Computed values

## the reaction BHBr* → BBr* + H* on Mo(110)
optB88-vdW//rev-vdW-DF2 results
remark: the same calculation in rev-vdW-DF2 missed its lab check
ETS − EIS, with the adsorbed reactant as initial state: 0.35 eV